DFT results

Zr<sub>2</sub>Si in Pnma (+1.2% biaxial strain in the (001) plane) was studied in LDA, where its electronic DOS in a window of about ±0.4 eV centered on the Fermi energy equals 0.987 states/eV per atom.
WMo<sub>2</sub>CrC<sub>4</sub> in Pmm2 (Pmm2 order with 22% unlike pairs) was studied in GGA-PBEsol, where its electronic DOS in a window of about ±0.4 eV centered on the Fermi energy equals 0.260 states/eV per atom and its relative energy vs. the Pmm2 ordering with 44% heteroatomic pairs equals 0.597 meV per atom.
Within GGA-PBEsol, Sc<sub>5</sub>Sn<sub>3</sub> in P6<sub>3</sub>/mcm is found to have an electronic DOS in a window of about ±0.4 eV centered on the Fermi energy of 0.772 states/eV per atom.
Within GGA-PBEsol, Y<sub>3</sub>TiCo<sub>8</sub> in R3m (at 2.5 GPa) (remark: doubtful: the average over energy may be far from the value at the Fermi level itself, and can even change the other way) is found to have an electronic DOS in a window of about ±0.4 eV centered on the Fermi energy of 1.349 states/eV per atom.
Within r²SCAN, Au8Zn2Al in C2/m is found to have an electronic DOS in a window of about ±0.4 eV centered on the Fermi energy of 0.260 states/eV per atom.
Fe<sub>4</sub>CoPd<sub>3</sub>B<sub>4</sub> in Amm2 (on the lattice of Fe4CoNi3B4) was studied in GGA-PBEsol, where its electronic DOS in a window of about ±0.4 eV centered on the Fermi energy equals 0.699 states/eV per atom, its spin polarization near E<sub>F</sub> equals -21.05 % and its maximum site-projected spin moment equals 1.712 Bohr magnetons.
Within GGA-PBEsol, Mg<sub>4</sub>Ag<sub>4</sub>Bi<sub>3</sub>Sb in I4mm is found to have an electronic DOS in a window of about ±0.4 eV centered on the Fermi energy of 0.221 states/eV per atom, a G<sub>H</sub> of 10.39 GPa, a Young's modulus (Voigt–Reuss–Hill average) of 29.36 GPa, a C11 of 63.03 GPa, a C12 of 50.39 GPa and a C13 of 50.32 GPa.
Within HSE, Ir<sub>6</sub>Zn<sub>3</sub>Al<sub>2</sub>Ga in Cmmm is found to have an electronic DOS in a window of about ±0.4 eV centered on the Fermi energy of 0.182 states/eV per atom.
BaLa<sub>2</sub>CuS<sub>5</sub> in I4/mcm was studied in r²SCAN, where its electronic DOS in a window of about ±0.4 eV centered on the Fermi energy equals 0.549 states/eV per atom.
Within LDA, V<sub>6</sub>Cr<sub>2</sub>Mo<sub>3</sub>In in Immm is found to have an electronic DOS in a window of about ±0.4 eV centered on the Fermi energy of 0.845 states/eV per atom.
Within optB88-vdW, Cu6GeO8 in Fm-3m (at 6 GPa) is found to have an electronic DOS in a window of about ±0.4 eV centered on the Fermi energy of 0.420 states/eV per atom.
Sc<sub>3</sub>P<sub>2</sub>Bi in P6<sub>3</sub>/mmc was studied in M11-L (remark: doubtful: the average over energy may be far from the value at the Fermi level itself, and can even change the other way), where its electronic DOS in a window of about ±0.4 eV centered on the Fermi energy equals 0.402 states/eV per atom.
Within SCAN, Cu<sub>5</sub>InF<sub>8</sub> in R-3m is found to have an electronic DOS in a window of about ±0.4 eV centered on the Fermi energy of 0.935 states/eV per atom.
Within MS0, Nb<sub>4</sub>Ga<sub>2</sub>BC in P-3m1 is found to have an electronic DOS in a window of about ±0.4 eV centered on the Fermi energy of 0.346 states/eV per atom.
Within LDA, In<sub>8</sub>Bi<sub>2</sub>AsP<sub>3</sub> in Pm is found to have an electronic DOS in a window of about ±0.4 eV centered on the Fermi energy of 0.362 states/eV per atom.
Within rev-vdW-DF2, Lu<sub>2</sub>Br<sub>5</sub> in P2<sub>1</sub>/m (-3% uniaxial strain along [010]) (remark: doubtful: the average over energy may be far from the value at the Fermi level itself, and can even change the other way) is found to have an electronic DOS in a window of about ±0.4 eV centered on the Fermi energy of 0.357 states/eV per atom.
Within HSE, MnIrPt<sub>6</sub> in I4/mmm is found to have an electronic DOS in a window of about ±0.4 eV centered on the Fermi energy of 0.781 states/eV per atom and a maximum site-projected spin moment of 4.451 Bohr magnetons.
Within GGA-PBEsol, HfZrV4Mo2C6 in Pm (on the lattice of HfZrTa4Mo2C6) is found to have an electronic DOS in a window of about ±0.4 eV centered on the Fermi energy of 0.721 states/eV per atom.
V<sub>4</sub>CdO<sub>10</sub> in Amm2 (+1.5% uniaxial strain along [001], other dimensions held) was studied in GGA-PBEsol, where its electronic DOS in a window of about ±0.4 eV centered on the Fermi energy equals 0.243 states/eV per atom, its spin polarization near E<sub>F</sub> equals 83.68 %, its maximum site-projected spin moment equals 0.544 Bohr magnetons, its strain energy equals 0.580 meV per atom and its σ (uniaxial, tension positive) equals 0.881 GPa.
AgGaTe2 in Amm2 (on the lattice of AgAlTe2) was studied in r2SCAN-L, where its electronic DOS in a window of about ±0.4 eV centered on the Fermi energy equals 0.271 states/eV per atom.
Within GGA-PBEsol, Mo<sub>2</sub>C in Pnma is found to have an electronic DOS in a window of about ±0.4 eV centered on the Fermi energy of 0.520 states/eV per atom.
Within GGA-PBEsol, ZrPtNi<sub>3</sub>Pd in Cc is found to have an electronic DOS in a window of about ±0.4 eV centered on the Fermi energy of 1.051 states/eV per atom and a ΔE relative to the R3m configuration of -3.320 meV per atom.
Within LDA, AuCu<sub>5</sub> in Pmmn (+1.5% uniaxial strain along [001]) is found to have an electronic DOS in a window of about ±0.4 eV centered on the Fermi energy of 0.290 states/eV per atom.
La<sub>2</sub>Fe<sub>2</sub>SiGe<sub>3</sub> in P-1 was studied in GGA-PBEsol, where its electronic DOS in a window of about ±0.4 eV centered on the Fermi energy equals 0.611 states/eV per atom and its ΔE relative to the Pm configuration equals 65.65 meV per atom.